{"compound": "MgSb8", "space_group": "R-3, no. 148", "method": "r2SCAN+rVV10", "ΔEf [eV per atom]": 0.01}
{"compound": "Sr7AgCu24O32", "space_group": "Cmmm", "method": "r2SCAN+U", "density ρ [g/cm^3]": 5.42, "formation energy ΔEcp relative to the most competing phases [meV atom⁻¹]": 44, "Fermi-level density of states [per eV per atom]": 0.08}
{"compound": "NbTaTi4O13", "space_group": "P2/m, no. 10", "method": "r²SCAN", "computed band gap Eg [eV]": 2.57}
{"compound": "Ni4Ge3Si (10-2) surface", "space_group": "P2_1/m, no. 11", "system": "spin polarization neglected", "method": "r²SCAN", "γ_surf [J/m²]": 1.56}